Computed values

PBEsol + harmonic transition-state theory on rescaled r2SCAN geometries and vibrations run on orthorhombic RhSi [#62], B hopping between interstitial positions, parallel to [100], where diffusion is fastest (remark: not checked against measurements) finished: log₁₀[D(100 °C)/(m² s⁻¹)] = -20.6, log₁₀[D(400 °C)/(m² s⁻¹)] = -14.2, log₁₀[D(800 °C)/(m² s⁻¹)] = -11.3, diffusion Ea (local Arrhenius slope, 400 °C) = 1.06 eV, log10 of the diffusion pre-exponential factor D0 (m²/s) at 400 °C = -6.3
RPBE + harmonic transition-state theory on rescaled r2SCAN geometries and vibrations run on cubic TiN [#225], H hopping between interstitial positions, excl. tunneling effects (remark: not checked against measurements) finished: log₁₀[D(100 °C)/(m² s⁻¹)] = -10.5, log₁₀[D(400 °C)/(m² s⁻¹)] = -8.7, log₁₀[D(800 °C)/(m² s⁻¹)] = -8.0, diffusion Ea (local Arrhenius slope, 400 °C) = 0.28 eV, log10 of the diffusion pre-exponential factor D0 (m²/s) at 400 °C = -6.6
RPBE + harmonic transition-state theory on rescaled r2SCAN geometries and vibrations run on cubic Mo [#229], S hopping between interstitial positions (remark: not checked against measurements; the barrier differs much at the rougher settings that chose the path; most of the impurity would be trapped at vacancies, so a measured diffusivity would be lower) finished: log₁₀[D(100 °C)/(m² s⁻¹)] = -10.4, log₁₀[D(400 °C)/(m² s⁻¹)] = -9.1, log₁₀[D(800 °C)/(m² s⁻¹)] = -8.5, diffusion Ea (local Arrhenius slope, 400 °C) = 0.22 eV, log10 of the diffusion pre-exponential factor D0 (m²/s) at 400 °C = -7.4
RPBE + harmonic transition-state theory on rescaled r2SCAN geometries and vibrations run on cubic CoAl [#221], O hopping between interstitial positions (remark: not checked against measurements; run without spin, though r2SCAN would give the crystal moments; the barrier differs much at the rougher settings that chose the path; most of the impurity would be trapped at vacancies, so a measured diffusivity would be lower) finished: log₁₀[D(100 °C)/(m² s⁻¹)] = -10.8, log₁₀[D(400 °C)/(m² s⁻¹)] = -9.3, log₁₀[D(800 °C)/(m² s⁻¹)] = -8.5, diffusion Ea (local Arrhenius slope, 400 °C) = 0.26 eV, log10 of the diffusion pre-exponential factor D0 (m²/s) at 400 °C = -7.3